[r2SCAN+rVV10] Na3SmBr6 [R-3]: Vzz(Br) = 8.13 ×10²¹ V/m², Br quadrupolar asymmetry parameter ηQ = 0.14, Br quadrupolar coupling magnitude = 60.7 MHz, highest Br NQR frequency = 30.4 MHz